Pt7Ga (Fm-3m) by anisotropic Eliashberg theory in r2SCAN -> Tc within anisotropic Migdal-Eliashberg theory at the r2SCAN level 1.8 K
CrTiNbO6 (P312) by r2SCANh -> largest atomic magnetic moment 2.38 μ_B, spontaneous magnetization 0.00 T, energy of the lowest non-ferromagnetic order relative to the ferromagnetic state -2 meV per magnetic atom